Formula & Symmetry & Case & Method & Remark & Result \\
\hline
diamond cubic Si & Fd3̄m & Si self-interstitial, spin magnetic moments of 0 and 1 μB in charge states +2 and +1, respectively & HSE & one charge is never the lowest (negative U); from an extrapolated curve; such barriers missed their lab check, and real ones can be far lower & classical thermal barrier for electron capture from the 1D configuration-coordinate model, starting charge state +2 0.11 eV; Marcus barrier height for electron trapping at the defect with charge +2 0.02 eV; Marcus-theory energy barrier to hole capture, initial charge +1 0.14 eV \\
rutile TiO2 & P42/mnm & vacancy of Ti, net spin 0 μB at charge -2 and 1 μB at charge -3, in a metastable form at charge -3 & r²SCAN & one charge is never the lowest (negative U); one charge would lose its carrier to a band; depends on the cell's size; such barriers missed their lab check, and real ones can be far lower & classical thermal barrier for electron capture from the 1D configuration-coordinate model, starting charge state -2 0.11 eV; Marcus barrier height for electron trapping at the defect with charge -2 0.11 eV \\
β-Ga₂O₃ & C2/m & K-for-Ga substitution, 6-fold O-coordinated Ga site, mean distance 2.00 Å, total magnetic moment 1 μB for q = +1 and 0 μB for q = 0 & HISS & the same atoms are lower as another defect; the host also self-traps holes; from an extrapolated curve; such barriers missed their lab check, and real ones can be far lower & classical hole capture barrier at charge 0 from the configuration coordinate diagram 0.03 eV \\
bixbyite In₂O₃ & Ia3̄ & Mg-for-In substitution paired with the In vacancy, In sites with 6 O ligands, mean bond length 2.18 Å, and 6 O ligands, mean bond length 2.19 Å, net spin moment 4 μB when the charge is +2 and 3 μB when it is +1 & HISS & the same atoms are lower as another defect; the host also self-traps holes; such barriers missed their lab check, and real ones can be far lower & classical hole capture barrier at charge +1 from the configuration coordinate diagram 0.01 eV; Marcus-theory energy barrier to hole capture, initial charge +1 0.01 eV \\